Simulation summary

With r2SCAN+rVV10, we obtain for antipolar orthorhombic (Pbca) HfO2 doped with 6.25 cat.% Mn, charge-compensated by oxygen vacancies on 3.12% of the O sites (zero pressure, one Hf30Mn2O62 SQS) (remark: not checked against measurements) a shortest edge of the pseudocubic cell of 4.982 Å, a middle edge of the pseudocubic cell of 5.071 Å and a longest edge of the pseudocubic cell of 5.216 Å.
With LDA, we obtain for antipolar orthorhombic ZrO2 (space group Pbca) in which aluminum and germanium substitute for 12.5% and 6.25% of the cations, respectively, and 3.12% of the oxygen sites are left empty to compensate (zero pressure, one Zr26Al4Ge2O62 SQS) (remark: not checked against measurements) a shortest edge of the pseudocubic cell of 4.946 Å, a middle edge of the pseudocubic cell of 5.017 Å and a longest edge of the pseudocubic cell of 5.157 Å.
With PBEsol, we obtain for monoclinic (P21/c) ZrO2 with La on 6.25% of the cation sites and compensating vacancies on 1.56% of the O sites (stress-free, one quasi-random Zr30La2O63 cell) (remark: not checked against measurements) a shortest edge of the pseudocubic cell of 5.151 Å, a middle edge of the pseudocubic cell of 5.250 Å and a longest edge of the pseudocubic cell of 5.308 Å.
With PBEsol, we obtain for Ba-doped monoclinic Hf0.5Zr0.5O2 (P21/c) with Ba on 6.25% of cation sites and charge-compensating vacancies on 3.12% of O sites (in-plane lattice fixed to the polar phase's (001) plane at -2% biaxial strain, most stable orientation of this phase, one Hf15Zr15Ba2O62 special quasirandom structure) (remark: not checked against measurements) a shortest edge of the pseudocubic cell of 4.932 Å, a middle edge of the pseudocubic cell of 5.180 Å and a longest edge of the pseudocubic cell of 5.372 Å.
Calculations on polar orthorhombic (Pca21) Hf0.5Zr0.5O2 with Sc on 6.25% of the cation sites and compensating vacancies on 1.56% of the O sites (clamped to the polar phase's (111) plane at -1% biaxial strain, in its own lowest orientation, one quasi-random Hf15Zr15Sc2O63 cell) with r²SCAN (remark: not checked against measurements) yield a shortest edge of the pseudocubic cell of 5.040 Å, a middle edge of the pseudocubic cell of 5.072 Å and a longest edge of the pseudocubic cell of 5.230 Å.
With r²SCAN, we obtain for tetragonal (P42/nmc) HfO2 with Ca on 6.25% of the cation sites and Mo on 6.25% of the cation sites (stress-free, one quasi-random Hf28Ca2Mo2O64 cell) (remark: not checked against measurements; the tetragonal cell is distorted, and is tetragonal only on average) a shortest edge of the pseudocubic cell of 5.085 Å, a middle edge of the pseudocubic cell of 5.113 Å and a longest edge of the pseudocubic cell of 5.185 Å.
Calculations on Ca-doped monoclinic ZrO2 (P21/c) with Ca on 3.12% of cation sites and charge-compensating vacancies on 1.56% of O sites (in-plane lattice fixed to the polar phase's (001) plane at +1% biaxial strain, most stable orientation of this phase, one Zr31CaO63 special quasirandom structure) with LDA (remark: not checked against measurements) yield a shortest edge of the pseudocubic cell of 5.070 Å, a middle edge of the pseudocubic cell of 5.210 Å and a longest edge of the pseudocubic cell of 5.266 Å.
With r2SCAN+rVV10, we obtain for antipolar orthorhombic Hf0.5Zr0.5O2 (space group Pbca) in which yttrium and scandium substitute for 6.25% and 6.25% of the cations, respectively, and 3.12% of the oxygen sites are left empty to compensate (zero pressure, one Hf14Zr14Y2Sc2O62 SQS) (remark: not checked against measurements) a shortest edge of the pseudocubic cell of 5.053 Å, a middle edge of the pseudocubic cell of 5.095 Å and a longest edge of the pseudocubic cell of 5.224 Å.
With LDA, we obtain for the tetragonal (P42/nmc) phase of HfO2 doped with Sc on 6.25% of cation sites, with 1.56% of the O sites vacant for charge compensation (in-plane lattice fixed to the polar phase's (111) plane at +1% biaxial strain, most stable orientation of this phase, one Hf30Sc2O63 special quasirandom structure) (remark: not checked against measurements; the tetragonal cell is distorted, and is tetragonal only on average) a shortest edge of the pseudocubic cell of 5.004 Å, a middle edge of the pseudocubic cell of 5.054 Å and a longest edge of the pseudocubic cell of 5.097 Å.
Calculations on orthorhombic Pbca (antipolar) HfO2 doped with Si at a 3.12% cation-site fraction and made O-deficient by uncompensated vacancies on 1.56% of O sites (zero pressure, one Hf31SiO63 SQS) with LDA (remark: not checked against measurements) yield a shortest edge of the pseudocubic cell of 4.942 Å, a middle edge of the pseudocubic cell of 5.010 Å and a longest edge of the pseudocubic cell of 5.179 Å.
Calculations on the tetragonal (P42/nmc) phase of Hf0.5Zr0.5O2 doped with Zn on 3.12% of cation sites, with 1.56% of the O sites vacant for charge compensation (in-plane lattice fixed to the polar phase's (001) plane at +2% biaxial strain, most stable orientation of this phase, one Zr16Hf15ZnO63 special quasirandom structure) with PBEsol (remark: not checked against measurements; the tetragonal cell is distorted, and is tetragonal only on average) yield a shortest edge of the pseudocubic cell of 5.058 Å, a middle edge of the pseudocubic cell of 5.133 Å and a longest edge of the pseudocubic cell of 5.341 Å.
Calculations on non-polar orthorhombic HfO2 (space group Pbcn) co-doped with 6.25 cat.% Y and 6.25 cat.% Ta (zero pressure, one Hf28Y2Ta2O64 SQS) with r2SCAN+rVV10 (remark: not checked against measurements) yield a shortest edge of the pseudocubic cell of 4.917 Å, a middle edge of the pseudocubic cell of 5.210 Å and a longest edge of the pseudocubic cell of 5.717 Å.
With r²SCAN, we obtain for antipolar orthorhombic (Pbca) Hf0.5Zr0.5O2 with Zn on 6.25% of the cation sites and compensating vacancies on 3.12% of the O sites (stress-free, one quasi-random Hf15Zr15Zn2O62 cell) (remark: not checked against measurements) a shortest edge of the pseudocubic cell of 5.019 Å, a middle edge of the pseudocubic cell of 5.098 Å and a longest edge of the pseudocubic cell of 5.234 Å.
Calculations on monoclinic (P21/c) Hf0.5Zr0.5O2 with Sc on 3.12% of the cation sites and P on 3.12% of the cation sites (stress-free, one quasi-random Hf15Zr15ScPO64 cell) with r²SCAN (remark: not checked against measurements) yield a shortest edge of the pseudocubic cell of 5.150 Å, a middle edge of the pseudocubic cell of 5.166 Å and a longest edge of the pseudocubic cell of 5.337 Å.
Calculations on antipolar orthorhombic ZrO2 (space group Pbca) in which lanthanum and cerium substitute for 6.25% and 3.12% of the cations, respectively, and 1.56% of the oxygen sites are left empty to compensate (zero pressure, one Zr29La2CeO63 SQS) with LDA (remark: not checked against measurements) yield a shortest edge of the pseudocubic cell of 5.031 Å, a middle edge of the pseudocubic cell of 5.098 Å and a longest edge of the pseudocubic cell of 5.238 Å.
With PBEsol, we obtain for monoclinic (P21/c) HfO2 with Nb on 6.25% of the cation sites and N on 3.12% of the anion sites (stress-free, one quasi-random Hf30Nb2O62N2 cell) (remark: not checked against measurements) a shortest edge of the pseudocubic cell of 5.088 Å, a middle edge of the pseudocubic cell of 5.166 Å and a longest edge of the pseudocubic cell of 5.273 Å.